Relaxed structures from a DFT study of Gd on Al's site in GaAl7N8 (Cm)

They can include metastable forms and reference structures, such as a clean host or a free molecule. Learned potentials proposed many of the starting structures, and made any amorphous part.

A periodic cell (Al27Ga4GdN32, charge +2), relaxed in r2SCAN with forces of up to 0.13 eV/Å left:
64
Lattice="-5.0094 -6.2314 -5.3961 5.0094 -6.2314 5.3961 -5.0098 -6.2314 5.3975" pbc="T T T"
Al -5.02 -7.895 -2.676
N -4.372 -9.409 -1.809
Al -2.476 -9.362 -1.8
Al -2.41 -6.309 -1.748
Al -2.428 -3.039 -1.741
N -4.289 -6.568 -1.589
N -1.968 -12.444 0.007
N -6.953 -9.318 -0.006
Ga -5.009 -9.343 0.002
N -1.91 -9.349 0.007
Ga 0.009 -6.217 0.033
Al -0.001 -3.107 0.043
Al -5.019 -6.302 0.11
N -1.942 -6.238 0.058
N -1.891 -3.102 0.054
Al -7.44 -10.903 0.852
N -4.471 -10.941 0.934
Al -2.573 -10.891 0.895
Al -2.495 -7.812 0.935
N 0.6 -7.828 0.934
Al -2.501 -4.655 0.925
N 0.614 -4.639 0.938
N -4.383 -7.823 0.989
N 0.605 -1.559 0.95
N -6.892 -14.046 2.695
Al -5.006 -14.017 2.686
N -1.9 -14.004 2.721
Gd 0.121 -10.979 2.749
N -7.02 -10.909 2.73
Al -5.035 -10.89 2.725
N -2.122 -10.89 2.71
Al -5.017 -7.79 2.731
N -1.907 -7.794 2.723
Al -0.013 -7.711 2.713
N -1.909 -4.663 2.714
Al -0.015 -4.68 2.703
N -4.412 -15.557 3.546
N -4.379 -6.23 3.535
Al -2.516 -15.571 3.592
N -4.464 -12.463 3.586
Al -2.559 -12.473 3.62
N -4.484 -9.338 3.641
Al -2.582 -9.322 3.616
Al -2.488 -6.226 3.605
N 0.593 -6.188 3.604
Al 2.496 -6.213 3.596
N 0.707 -9.096 3.684
Al -5.016 -15.534 5.321
N -1.911 -12.461 5.405
N -1.975 -9.342 5.401
N -1.895 -6.247 5.396
Al -0.001 -6.235 5.389
Ga -0.032 -9.307 5.452
N -4.303 -17.076 6.045
Al -2.501 -14.012 6.319
Al -2.499 -10.903 6.311
N 0.603 -10.94 6.292
Al -2.508 -7.778 6.309
Al 2.512 -7.771 6.318
N 0.624 -7.73 6.329
N -1.888 -13.986 8.101
N -1.888 -10.908 8.096
Al 0.01 -10.9 8.094
Ga -0.025 -12.48 10.741

A periodic cell (Al27Ga4GdN32, charge -2), relaxed in r2SCAN with forces of up to 0.31 eV/Å left:
64
Lattice="-5.0094 -6.2314 -5.3961 5.0094 -6.2314 5.3961 -5.0098 -6.2314 5.3975" pbc="T T T"
Al -5.025 -7.727 -2.805
N -4.391 -9.33 -1.883
Al -2.51 -9.341 -1.831
Al -2.453 -6.279 -1.764
Al -2.438 -3.04 -1.772
N -4.286 -6.463 -1.626
N -6.874 -9.275 -0.051
Ga -4.967 -9.287 -0.05
N -1.901 -9.356 -0.006
N -1.935 -6.235 0.043
Ga -0.008 -6.226 0.016
N -1.885 -3.119 0.04
Al -4.993 -6.278 0.056
Ga -0.129 -12.448 0.313
Al -7.348 -10.871 0.831
N -4.474 -10.897 0.893
Al -2.564 -10.946 0.871
Al -2.499 -7.802 0.926
N 0.606 -7.804 0.917
Al -2.517 -4.672 0.918
N 0.619 -4.661 0.906
N 0.76 -1.762 0.902
N -4.372 -7.768 0.994
Gd 0.068 -10.932 2.607
N -6.874 -14.029 2.7
Al -5.012 -14.007 2.69
N -1.948 -14.032 2.702
N -6.942 -10.899 2.723
Al -4.994 -10.893 2.695
N -2.213 -10.872 2.707
N -1.922 -7.788 2.721
Al -0.02 -7.71 2.705
N -1.936 -4.665 2.709
Al -0.037 -4.62 2.669
Al -5.021 -7.747 2.75
N -4.425 -15.547 3.531
Al 2.427 -6.218 3.507
N 0.536 -6.149 3.506
Al -2.528 -15.571 3.592
N -4.443 -12.469 3.577
Al -2.553 -12.474 3.584
N -4.494 -9.327 3.609
Al -2.6 -9.318 3.609
N -4.436 -6.23 3.647
Al -2.54 -6.219 3.649
N 0.744 -9.041 3.706
Al -4.98 -15.528 5.311
N 2.741 -6.262 5.279
Al 0.096 -6.232 5.347
N -1.904 -12.458 5.383
Al -4.997 -9.371 5.406
N -1.914 -9.367 5.361
Ga 0.017 -9.321 5.426
N -1.817 -6.253 5.388
N -4.108 -16.924 6.007
Al -2.502 -14.027 6.279
Al -2.499 -10.892 6.278
N 0.606 -10.947 6.332
Al -2.435 -7.801 6.286
Al 2.474 -7.776 6.295
N 0.589 -7.746 6.353
N -1.888 -13.985 8.049
N -1.903 -10.893 8.065
Al -0.003 -10.925 8.138

A periodic cell (Al27Ga4GdN32, charge -4), relaxed in r2SCAN with forces of up to 0.14 eV/Å left:
64
Lattice="-5.0094 -6.2314 -5.3961 5.0094 -6.2314 5.3961 -5.0098 -6.2314 5.3975" pbc="T T T"
Ga -4.935 -6.144 -5.251
Al -5.05 -7.815 -2.75
N -4.446 -9.407 -1.944
Al -2.577 -9.338 -1.874
Al -2.493 -6.312 -1.727
Al -2.444 -3.046 -1.727
N -4.344 -6.522 -1.643
Ga -4.879 -9.278 -0.054
N -6.811 -9.191 -0.084
N -2.18 -9.247 -0.11
N -2.763 -12.388 -0.048
Al -5.042 -6.282 0.034
Ga -0.021 -6.296 0.032
Al 0.012 -3.093 0.032
Al 0.042 -9.541 0.067
N -1.955 -6.218 0.073
N -1.887 -3.066 0.076
N -8.701 -10.891 0.528
Al -6.931 -10.933 0.815
Al -2.01 -10.906 0.822
N -4.938 -10.902 0.944
N 0.631 -7.882 0.899
Al -2.567 -7.791 0.913
N 0.581 -4.665 0.875
Al -2.536 -4.647 0.922
N 0.764 -1.698 0.948
N -4.426 -7.724 1.018
Gd 0.279 -10.903 2.47
Al -0.089 -4.678 2.633
N -6.901 -14.028 2.69
N -1.955 -14.033 2.701
N -2.191 -10.924 2.705
N -1.958 -7.818 2.686
Al -0.068 -7.796 2.655
N -1.973 -4.668 2.709
Al -5.044 -14.071 2.751
Al -5.009 -10.916 2.762
Al -5.034 -7.77 2.757
N -6.964 -10.918 2.862
N 0.485 -6.212 3.395
Al 2.356 -6.212 3.532
N -4.466 -15.609 3.616
Al -2.559 -15.586 3.643
N -4.448 -12.518 3.599
Al -2.547 -12.476 3.586
Al -2.573 -9.37 3.567
N -4.478 -9.328 3.639
N -4.403 -6.25 3.587
N 0.721 -9.088 3.706
Al -2.498 -6.249 3.651
N -1.693 -6.41 5.305
N -1.936 -12.456 5.398
N -1.959 -9.406 5.359
Ga -0.029 -9.349 5.424
Al 0.272 -6.269 5.355
Al -2.491 -14.043 6.288
N 0.589 -10.967 6.322
Al -2.536 -10.917 6.28
Al -2.408 -7.805 6.268
Al 2.441 -7.719 6.317
N 0.564 -7.858 6.429
N -1.902 -13.984 8.1
N -1.922 -10.914 8.067
Al -0.017 -10.935 8.132

A periodic cell (Al27Ga4GdN32, charge -4, atomic moments summing to 1 μB), relaxed in r2SCAN with forces of up to 0.50 eV/Å left:
64
Lattice="-5.0094 -6.2314 -5.3961 5.0094 -6.2314 5.3961 -5.0098 -6.2314 5.3975" pbc="T T T"
Al -5.042 -7.798 -2.752
N -4.41 -9.387 -1.925
Al -2.539 -9.358 -1.852
Al -2.487 -6.312 -1.719
Al -2.445 -3.044 -1.72
N -4.334 -6.523 -1.619
Ga -4.92 -9.293 -0.06
N -2.037 -9.298 -0.079
N -6.825 -9.188 -0.088
Ga -0.018 -6.279 0.035
Al -0.002 -3.072 0.028
Al -5.031 -6.291 0.057
N -1.951 -6.239 0.079
N -1.9 -3.089 0.082
Al -2.011 -11.015 0.814
Al -6.964 -10.917 0.819
N -4.935 -10.902 0.94
N 0.614 -7.876 0.895
Al -2.529 -7.826 0.92
Al -2.546 -4.669 0.937
N 0.581 -4.644 0.872
N 0.675 -1.606 0.905
N -4.392 -7.771 0.986
Gd 0.288 -10.916 2.552
Al -0.059 -4.66 2.637
Al -5.059 -14.06 2.744
N -6.923 -14.033 2.693
N -1.943 -14.026 2.691
N -2.196 -10.921 2.703
Al -5.01 -7.788 2.729
N -1.913 -7.848 2.684
Al -0.034 -7.783 2.666
N -1.938 -4.658 2.709
Al -5.013 -10.917 2.758
N -6.965 -10.919 2.861
N 0.499 -6.195 3.409
N -4.301 -6.297 3.502
N -4.432 -15.577 3.577
Al -2.547 -15.575 3.626
N -4.453 -12.51 3.599
Al -2.551 -12.477 3.584
Al -2.581 -9.373 3.572
N -4.486 -9.335 3.635
Al -2.445 -6.267 3.617
Al 2.388 -6.207 3.557
N 0.725 -9.067 3.739
N -1.722 -6.384 5.315
Ga -4.971 -18.428 5.416
Al -4.998 -15.763 5.388
N -1.933 -12.46 5.396
N -1.989 -9.386 5.365
Ga -0.054 -9.367 5.444
Al 0.251 -6.282 5.364
N 2.217 -6.237 5.371
N -3.738 -17.043 5.979
Al -2.507 -14.041 6.289
N 0.575 -10.973 6.345
Al -2.541 -10.914 6.271
Al -2.467 -7.778 6.264
Al 2.383 -7.783 6.335
N 0.517 -7.874 6.428
N -1.943 -10.913 8.045
N -1.887 -13.986 8.098
Al -0.037 -10.956 8.206

A periodic cell (Al27Ga4GdN32, charge -3, atomic moments summing to 0.5 μB), relaxed in r2SCAN with forces of up to 0.44 eV/Å left:
64
Lattice="-5.0094 -6.2314 -5.3961 5.0094 -6.2314 5.3961 -5.0098 -6.2314 5.3975" pbc="T T T"
Al -5.031 -7.848 -2.707
N -4.395 -9.415 -1.904
Al -2.525 -9.371 -1.849
Al -2.493 -6.314 -1.729
Al -2.444 -3.052 -1.731
N -4.345 -6.525 -1.636
N -1.994 -9.322 -0.079
N -6.826 -9.188 -0.092
Ga -4.924 -9.292 -0.044
Al -5.028 -6.294 0.043
Ga -0.013 -6.251 0.027
Al 0 -3.064 0.033
N -1.947 -6.246 0.067
N -1.894 -3.092 0.07
Al -2.075 -11.01 0.826
Al -6.972 -10.911 0.817
N -4.898 -10.905 0.941
Al -2.52 -7.831 0.914
N 0.629 -7.832 0.897
Al -2.533 -4.672 0.916
N 0.587 -4.626 0.889
N 0.666 -1.578 0.934
N -4.383 -7.762 0.993
Gd 0.271 -10.91 2.533
Al -0.074 -4.672 2.647
Al -5.061 -14.057 2.745
N -6.924 -14.042 2.697
N -1.931 -14.025 2.682
N -2.175 -10.931 2.701
Al -5.018 -7.777 2.736
N -1.946 -7.831 2.694
Al -0.058 -7.793 2.658
N -1.959 -4.661 2.704
N -6.97 -10.924 2.843
Al -5.019 -10.914 2.758
N 0.482 -6.209 3.411
Al 2.358 -6.237 3.525
N -4.458 -15.594 3.591
Al -2.556 -15.577 3.623
N -4.447 -12.507 3.594
Al -2.549 -12.482 3.592
Al -2.583 -9.375 3.573
N -4.484 -9.327 3.639
Al -2.479 -6.252 3.632
N -4.383 -6.247 3.561
N 0.722 -9.084 3.72
N -1.734 -6.375 5.322
N 2.252 -6.248 5.342
Al -4.969 -15.681 5.435
N -1.925 -12.454 5.397
N -1.994 -9.384 5.374
Ga -0.056 -9.355 5.427
Al 0.25 -6.282 5.357
Ga -4.917 -18.508 5.471
N -3.753 -17.034 5.954
Al -2.496 -14.032 6.286
N 0.588 -10.969 6.31
Al -2.532 -10.917 6.286
Al -2.456 -7.778 6.276
Al 2.385 -7.794 6.322
N 0.522 -7.87 6.426
N -1.89 -13.997 8.088
N -1.911 -10.933 8.072
Al -0.007 -10.933 8.114

A periodic cell (Al27Ga4GdN32, charge -1, atomic moments summing to 0.6 μB), relaxed in r2SCAN with forces of up to 0.21 eV/Å left:
64
Lattice="-5.0094 -6.2314 -5.3961 5.0094 -6.2314 5.3961 -5.0098 -6.2314 5.3975" pbc="T T T"
Al -5.021 -7.764 -2.748
N -4.391 -9.351 -1.877
Al -2.505 -9.346 -1.829
Al -2.454 -6.29 -1.762
Al -2.441 -3.053 -1.77
N -4.286 -6.473 -1.623
N -1.909 -9.355 -0.011
N -6.917 -9.301 -0.037
Ga -4.993 -9.306 -0.045
N -1.931 -6.237 0.041
Ga -0.004 -6.232 0.022
N -1.887 -3.118 0.038
Al 0.005 -3.139 0.013
Ga -0.057 -12.473 0.114
Al -4.991 -6.285 0.059
Al -7.416 -10.892 0.824
N -4.48 -10.921 0.884
Al -2.592 -10.915 0.87
Al -2.499 -7.804 0.92
N 0.611 -7.826 0.921
Al -2.51 -4.673 0.913
N 0.626 -4.657 0.915
N 0.681 -1.677 0.894
N -4.378 -7.789 0.983
N -6.884 -14.035 2.684
Al -5.014 -14.009 2.679
N -1.934 -14.029 2.7
N -6.968 -10.908 2.704
Al -5.011 -10.902 2.692
N -2.195 -10.886 2.691
Gd 0.056 -10.93 2.653
Al -5.021 -7.775 2.729
N -1.905 -7.798 2.713
Al 0 -7.722 2.713
N -1.919 -4.673 2.706
Al -0.019 -4.647 2.681
N -4.422 -15.55 3.529
Al 2.472 -6.22 3.55
Al -2.526 -15.576 3.582
N -4.453 -12.473 3.577
Al -2.563 -12.479 3.587
N -4.49 -9.339 3.613
Al -2.594 -9.328 3.601
N -4.413 -6.244 3.587
Al -2.522 -6.233 3.61
N 0.577 -6.167 3.557
N 0.737 -9.075 3.703
Al -4.997 -15.54 5.307
N 2.95 -6.234 5.34
N -1.902 -12.463 5.381
N -1.938 -9.363 5.371
Ga 0.009 -9.314 5.431
N -1.867 -6.261 5.379
Al 0.021 -6.235 5.358
N -4.216 -17.023 5.992
Al -2.5 -14.022 6.288
Al -2.492 -10.907 6.288
N 0.608 -10.945 6.32
Al -2.475 -7.803 6.287
Al 2.494 -7.778 6.298
N 0.61 -7.723 6.336
N -1.887 -13.991 8.066
N -1.894 -10.902 8.078
Al 0.003 -10.919 8.115

A periodic cell (Al27Ga4GdN32, charge +1, atomic moments summing to 0.8 μB), relaxed in r2SCAN with forces of up to 0.19 eV/Å left:
64
Lattice="-5.0094 -6.2314 -5.3961 5.0094 -6.2314 5.3961 -5.0098 -6.2314 5.3975" pbc="T T T"
Al -5.027 -7.895 -2.707
N -4.372 -9.4 -1.839
Al -2.481 -9.364 -1.819
Al -2.415 -6.307 -1.77
Al -2.408 -3.037 -1.772
N -4.3 -6.565 -1.629
N -6.949 -9.319 -0.029
Ga -5.013 -9.346 -0.02
N -1.908 -9.349 -0.013
N -1.942 -6.237 0.03
Ga -0.002 -6.225 0.014
N -1.89 -3.104 0.03
Al 0.002 -3.11 0.016
Al -5.024 -6.298 0.086
Al -7.467 -10.9 0.826
N -4.46 -10.935 0.913
Al -2.568 -10.895 0.88
Al -2.497 -7.809 0.91
N 0.605 -7.828 0.917
Al -2.508 -4.665 0.897
N 0.616 -4.637 0.914
N 0.603 -1.565 0.922
N -4.381 -7.811 0.954
N -6.892 -14.047 2.674
Al -5.012 -14.015 2.681
N -1.904 -14.005 2.697
N -7.013 -10.908 2.705
Al -5.036 -10.901 2.699
N -2.114 -10.894 2.695
Al -5.011 -7.783 2.7
N -1.902 -7.797 2.702
Al -0.013 -7.693 2.687
N -1.909 -4.661 2.688
Al -0.016 -4.67 2.679
Gd 0.129 -10.922 2.784
N -4.414 -15.559 3.537
N -4.379 -6.231 3.513
Al -2.521 -15.571 3.576
N -4.457 -12.466 3.568
Al -2.568 -12.471 3.599
N -4.486 -9.336 3.61
Al -2.587 -9.326 3.592
Al -2.494 -6.225 3.58
N 0.598 -6.175 3.586
Al 2.497 -6.208 3.573
N 0.731 -9.044 3.695
Al -5.012 -15.551 5.32
N -1.911 -12.46 5.384
N -1.973 -9.339 5.379
N -1.893 -6.245 5.373
Al -0.001 -6.224 5.373
N 3.042 -6.217 5.38
Ga -0.033 -9.293 5.451
N -4.321 -17.087 6.073
Al -2.508 -14.019 6.293
Al -2.503 -10.902 6.292
N 0.602 -10.934 6.27
Al -2.511 -7.774 6.289
Al 2.508 -7.772 6.297
N 0.622 -7.718 6.324
N -1.88 -13.979 8.073
N -1.883 -10.905 8.074
Al 0.008 -10.899 8.076
Ga -0.02 -12.469 10.724

A periodic cell (Al55Ga8GdN64), relaxed in r2SCAN with forces of up to 0.11 eV/Å left:
128
Lattice="-10.0192 -6.2314 0.0014 10.0192 -6.2314 -0.0014 -0.0004 -6.2314 10.7936" pbc="T T T"
N -1.9 -9.352 0.001
Al 0.001 -9.349 0.004
N -6.913 -6.232 0.016
Al -4.997 -6.231 0.004
N 3.096 -6.231 -0.001
N 8.051 -6.232 0.001
Ga 10.007 -6.231 0.006
N -1.9 -3.112 0.001
Al 0 -3.113 0.004
Al -2.529 -10.898 0.898
N 0.613 -10.875 0.933
Al 2.512 -10.857 0.856
Al -7.508 -7.838 0.857
N -4.365 -7.76 0.899
Al -2.486 -7.793 0.896
N 0.607 -7.823 0.929
Al 2.508 -7.778 0.905
N 5.603 -7.758 0.916
Al 7.49 -7.797 0.897
N -4.365 -4.703 0.899
Al -2.486 -4.67 0.895
Al 2.507 -4.685 0.905
N 5.603 -4.704 0.915
N 0.607 -4.639 0.93
N 0.612 -1.587 0.932
N 3.21 -10.658 2.556
N -6.809 -8.037 2.557
N -1.95 -10.878 2.685
Al -0.074 -10.881 2.691
Al 5.055 -10.843 2.664
Al -4.965 -7.852 2.665
N -1.919 -7.787 2.708
Al -0.013 -7.788 2.705
Al 5.01 -7.778 2.703
N 8.07 -7.818 2.683
Al 9.945 -7.814 2.69
N 3.109 -7.736 2.698
N -1.92 -4.677 2.708
Al -0.014 -4.676 2.705
N 3.109 -4.728 2.698
Al 5.01 -4.685 2.703
Al -2.471 -12.463 3.599
N 0.316 -12.463 3.609
Gd 2.547 -12.465 3.6
Al -7.496 -9.423 3.578
N -4.404 -9.367 3.617
Al -2.521 -9.348 3.606
N 0.617 -9.349 3.561
Al 2.524 -9.272 3.577
N 5.615 -9.327 3.615
Al 7.497 -9.347 3.605
N -4.468 -6.232 3.56
Al -2.532 -6.232 3.6
N 0.576 -6.231 3.602
Al 2.482 -6.232 3.599
N 5.644 -6.232 3.563
N 0.617 -3.114 3.561
Ga 0 -15.573 5.402
N -1.964 -12.463 5.434
Al -0.08 -12.463 5.435
N -1.951 -9.354 5.401
Ga -0.001 -9.352 5.402
N 3.091 -9.355 5.397
N -6.928 -9.339 5.398
Al -5.013 -9.346 5.403
Al 5.006 -9.348 5.402
N 8.068 -9.34 5.4
N -1.924 -6.231 5.398
Al -0.011 -6.231 5.399
N 3.044 -6.231 5.397
Ga 5.004 -6.231 5.392
Ga 5.051 -12.462 5.469
N 3.145 -12.463 5.691
Al -2.532 -14.023 6.316
N 0.609 -13.982 6.326
Al -7.519 -10.905 6.306
N -4.419 -10.87 6.328
Al -2.532 -10.902 6.316
N 0.609 -10.943 6.325
N 5.646 -10.85 6.337
Al 7.528 -10.897 6.312
N -4.373 -7.843 6.338
Al -2.491 -7.797 6.313
N 0.605 -7.753 6.324
Al 2.5 -7.789 6.305
N 5.599 -7.824 6.326
N 0.605 -4.708 6.324
Al 2.506 -14.046 6.381
Al 2.506 -10.879 6.381
N -1.907 -14.019 8.103
Al -0.01 -14.018 8.105
N 3.114 -14.046 8.144
N -6.92 -10.905 8.101
Al -5.019 -10.903 8.104
N -1.907 -10.907 8.103
Al -0.01 -10.907 8.105
N 3.114 -10.88 8.144
Al 5.009 -10.896 8.109
N 8.123 -10.91 8.103
Al 10.017 -10.909 8.104
Al -5.01 -7.798 8.111
N -1.897 -7.784 8.105
Al -0.003 -7.785 8.106
N 3.099 -7.79 8.1
Al 5.001 -7.791 8.102
Al -2.491 -15.58 8.998
N 0.582 -15.579 8.996
Al 2.483 -15.582 8.988
Al -7.503 -12.463 9.001
N -4.424 -12.463 8.994
Al -2.519 -12.463 8.992
N 0.624 -12.463 8.954
Al 2.523 -12.463 8.999
N 5.598 -12.463 8.994
Al 7.501 -12.463 8.992
N -4.382 -9.353 8.959
Al -2.491 -9.346 8.998
N 0.582 -9.346 8.996
Al 2.483 -9.343 8.988
N 5.637 -9.341 8.957
N 0.622 -6.231 8.966
Ga 4.995 -15.579 10.784
N 3.045 -15.55 10.755
N -1.944 -12.463 10.788
Ga 0.005 -12.462 10.789
Al 4.995 -12.463 10.792
N 3.044 -9.376 10.755
Ga 4.995 -9.346 10.784

A periodic cell (Al27Ga4GdN32, charge +1, net moment 1 μB), relaxed in HSE06 with forces of up to 0.25 eV/Å left:
64
Lattice="-5.0094 -6.2314 -5.3961 5.0094 -6.2314 5.3961 -5.0098 -6.2314 5.3975" pbc="T T T"
Al -5.069 -7.803 -2.72
N -4.381 -9.329 -1.852
Al -2.487 -9.405 -1.834
N -4.637 -6.23 -1.802
Gd -2.4 -6.23 -1.678
N -6.917 -12.461 0.013
N -6.956 -9.311 -0.033
Ga -5.015 -9.341 -0.027
N -1.906 -9.325 -0.019
N -1.905 -3.134 -0.019
N -1.802 -6.23 0.472
Al -7.513 -10.865 0.849
N -4.379 -10.928 0.874
Al -2.503 -10.91 0.865
N 0.606 -10.872 0.913
N 0.63 -7.848 0.936
N -4.404 -7.75 0.911
N 0.63 -4.612 0.936
N 0.606 -1.588 0.913
Al -2.535 -7.899 1.026
Al -2.535 -4.561 1.026
N -6.828 -14.214 2.567
Al -4.961 -14.08 2.645
Al -4.961 -10.843 2.645
N -6.827 -10.708 2.567
N -1.957 -14.035 2.664
N -1.957 -10.888 2.664
Al -0.06 -10.889 2.676
Al -5.011 -7.771 2.708
Al 0.013 -7.796 2.713
Al 0.013 -4.665 2.713
N -1.884 -7.809 2.758
N -1.884 -4.65 2.758
N 0.628 -9.362 3.544
N -4.407 -15.599 3.596
Al -2.524 -15.557 3.603
N -4.476 -12.461 3.553
Al -2.495 -12.461 3.569
Al -2.524 -9.366 3.603
N -4.407 -9.324 3.596
Al 2.523 -9.287 3.562
N -4.369 -6.23 3.556
Al -2.483 -6.23 3.615
N 0.589 -6.23 3.587
Al 2.491 -6.23 3.588
Al -5.003 -15.58 5.388
N -1.977 -12.461 5.401
Al -0.086 -12.461 5.41
N -1.947 -9.38 5.363
Ga -0.006 -9.35 5.369
Al -5.003 -9.342 5.388
Ga -5.003 -6.23 5.386
Al 0 -6.23 5.386
N 3.069 -6.23 5.375
Ga -4.843 -12.462 5.453
Al -2.504 -7.826 6.246
Al -2.492 -14.027 6.314
Al -2.492 -10.895 6.314
N 0.606 -10.942 6.307
N 0.631 -7.764 6.271
Al 2.507 -7.781 6.261
N -1.892 -13.976 8.094
N -1.892 -10.946 8.094
Al -0.001 -10.92 8.104

A periodic cell (Al27Ga4GdN32, charge +1, net moment 1 μB), relaxed in HSE06 with forces of up to 0.33 eV/Å left:
64
Lattice="-5.0094 -6.2314 -5.3961 5.0094 -6.2314 5.3961 -5.0098 -6.2314 5.3975" pbc="T T T"
Al -5.068 -7.808 -2.704
Gd -2.405 -6.146 -1.858
Al -2.487 -9.406 -1.811
N -4.384 -9.34 -1.846
N -4.633 -6.231 -1.797
N -6.92 -12.469 0.04
N -6.947 -9.296 -0.034
Ga -4.997 -9.328 -0.02
N -1.906 -9.343 -0.002
Al -0.007 -9.345 0.002
N -1.909 -3.147 -0.003
Al 0.004 -3.125 0.011
Ga -0.001 -0.015 -0.001
Ga 0.038 -6.239 0.072
N -1.887 -6.245 0.241
Al -7.543 -10.853 0.761
N -4.375 -10.932 0.868
Al -2.493 -10.908 0.866
N 0.605 -10.881 0.933
N -4.4 -7.756 0.928
N 0.627 -7.848 0.94
N 0.622 -4.63 0.94
N 0.606 -1.596 0.927
Al -2.503 -7.823 0.971
Al -2.508 -4.666 0.992
N -6.751 -10.507 2.472
N -6.83 -14.231 2.59
Al -4.961 -14.093 2.664
N -1.956 -14.034 2.681
N -1.982 -10.897 2.678
Al -0.093 -10.897 2.69
Al -4.837 -10.837 2.654
Al -4.995 -7.77 2.709
Al -0.006 -7.798 2.709
Al 0.001 -4.674 2.714
N -1.893 -7.814 2.751
N -1.892 -4.662 2.76
N -4.401 -15.605 3.616
Al -2.519 -15.573 3.586
N -4.487 -12.46 3.55
Al -2.504 -12.471 3.596
N 0.618 -9.374 3.556
N -4.399 -9.315 3.617
Al -2.511 -9.348 3.605
Al 2.486 -9.208 3.63
N -4.37 -6.231 3.574
Al -2.479 -6.241 3.609
N 0.585 -6.242 3.598
Al 2.484 -6.221 3.601
N -1.961 -12.462 5.408
Al -0.06 -12.467 5.421
N -1.948 -9.39 5.371
Ga -0.009 -9.371 5.4
Al 0.003 -6.243 5.395
N 3.062 -6.245 5.389
Al -2.505 -14.009 6.307
Al -2.504 -10.912 6.319
N 0.608 -10.949 6.328
Al -2.507 -7.851 6.259
N 0.627 -7.773 6.284
Al 2.506 -7.799 6.286
N -1.886 -13.975 8.095
N -1.895 -10.951 8.104
Al -0.001 -10.92 8.111

A periodic cell (Al27Ga4GdN32, charge -1, net moment 1 μB), relaxed in HSE06:
64
Lattice="-5.0094 -6.2314 -5.3961 5.0094 -6.2314 5.3961 -5.0098 -6.2314 5.3975" pbc="T T T"
Ga -5.008 -6.229 -5.393
Al -5.064 -7.816 -2.709
N -4.385 -9.353 -1.853
Al -2.486 -9.422 -1.829
N -4.633 -6.254 -1.789
Gd -2.34 -6.295 -1.756
N -6.931 -12.469 0.029
Al -5.021 -12.477 0.025
N -6.949 -9.305 -0.02
Ga -5.01 -9.341 -0.021
N -1.943 -9.348 0.004
Al -0.031 -9.284 -0.021
Ga -0.021 -6.342 0.011
Al -0.005 -3.154 0.005
N -1.915 -3.134 0.01
N -1.925 -6.198 0.399
Al -7.52 -10.852 0.864
N -4.382 -10.931 0.87
Al -2.506 -10.914 0.885
N 0.598 -10.859 0.911
N -4.412 -7.767 0.939
N 0.606 -4.673 0.922
N 0.59 -1.604 0.91
N 0.658 -7.863 0.999
Al -2.509 -7.816 1.002
Al -2.529 -4.624 1.029
N -6.838 -14.327 2.482
Al -4.949 -10.833 2.645
N -6.802 -10.67 2.561
Al -4.999 -14.078 2.743
N -1.946 -14.042 2.683
N -1.921 -10.892 2.667
Al -0.032 -10.903 2.691
Al -5.011 -7.782 2.723
Al 0.002 -7.813 2.738
Al -0.003 -4.691 2.699
N -1.891 -7.829 2.778
N -1.887 -4.642 2.791
N -4.395 -12.406 3.502
N -4.386 -15.633 3.608
Al -2.517 -15.568 3.616
Al -2.481 -12.456 3.584
Al -2.519 -9.379 3.591
N 0.631 -9.375 3.583
N -4.402 -9.323 3.611
Al 2.527 -9.303 3.589
N -4.372 -6.238 3.57
Al -2.478 -6.233 3.611
N 0.575 -6.245 3.619
Al 2.476 -6.247 3.614
N -1.962 -9.423 5.346
N -1.949 -12.477 5.415
Al -0.053 -12.471 5.424
Ga -0.021 -9.358 5.412
N 3.059 -6.243 5.4
Al -2.522 -7.866 6.217
Al -2.49 -14.025 6.337
Al -2.525 -10.933 6.314
N 0.583 -10.939 6.339
N 0.615 -7.773 6.315
Al 2.49 -7.799 6.293
N -1.888 -13.981 8.127
N -1.907 -10.982 8.11
Al -0.012 -10.925 8.116

A periodic cell (Al27Ga4GdN32, charge +1, net moment 1 μB), relaxed in DD-RSH-CAM with forces of up to 0.16 eV/Å left:
64
Lattice="-5.0094 -6.2314 -5.3961 5.0094 -6.2314 5.3961 -5.0098 -6.2314 5.3975" pbc="T T T"
Al -5.067 -7.803 -2.721
N -4.38 -9.328 -1.85
Al -2.486 -9.405 -1.837
N -4.644 -6.23 -1.797
Gd -2.406 -6.23 -1.705
N -6.915 -12.461 0.014
N -6.956 -9.313 -0.033
Ga -5.015 -9.341 -0.026
N -1.908 -9.32 -0.016
N -1.908 -3.14 -0.016
N -1.807 -6.23 0.451
Al -7.514 -10.864 0.854
N -4.377 -10.928 0.874
Al -2.502 -10.91 0.866
N 0.605 -10.873 0.913
N 0.63 -7.848 0.937
N -4.405 -7.749 0.911
N 0.63 -4.612 0.938
N 0.605 -1.587 0.913
Al -2.538 -7.893 1.028
Al -2.538 -4.567 1.028
N -6.823 -14.218 2.568
Al -4.959 -14.079 2.642
Al -4.958 -10.844 2.642
N -6.822 -10.705 2.568
N -1.954 -14.036 2.664
N -1.954 -10.886 2.664
Al -0.058 -10.889 2.675
Al -5.01 -7.771 2.709
Al 0.012 -7.8 2.712
Al 0.012 -4.66 2.712
N -1.885 -7.811 2.758
N -1.885 -4.649 2.758
N 0.629 -9.363 3.546
N -4.407 -15.597 3.596
Al -2.524 -15.557 3.605
N -4.471 -12.461 3.551
Al -2.488 -12.461 3.568
Al -2.523 -9.366 3.605
N -4.407 -9.325 3.596
Al 2.523 -9.286 3.56
N -4.37 -6.23 3.554
Al -2.484 -6.23 3.614
N 0.586 -6.23 3.584
Al 2.49 -6.23 3.589
Al -5.001 -15.58 5.391
N -1.985 -12.462 5.407
Al -0.094 -12.461 5.415
N -1.947 -9.378 5.363
Al -5.001 -9.342 5.391
Ga -0.006 -9.35 5.37
Ga -5.001 -6.23 5.386
Al 0.003 -6.23 5.387
N 3.067 -6.23 5.376
Ga -4.833 -12.461 5.452
Al -2.505 -7.827 6.25
Al -2.495 -14.034 6.317
Al -2.495 -10.888 6.317
N 0.604 -10.942 6.307
N 0.632 -7.764 6.27
Al 2.507 -7.781 6.262
N -1.89 -13.976 8.095
N -1.89 -10.947 8.095
Al -0.001 -10.92 8.105
